- pristine Mo(110) slab, band of the symmetric Mo-C stretch of C bonded to three Mo and O (one mode per cell) at the reacting site after the step Ru(dmbd)(CO)3 → Ru(dmbd)(CO)2* + CO* (dmbd = 2,3-dimethylbutadiene), 1.1 nm² supercell: rev-vdW-DF2 (remark: such values missed their lab check in r2SCAN+rVV10; the product may have lower forms) harm. freq. 517 cm⁻¹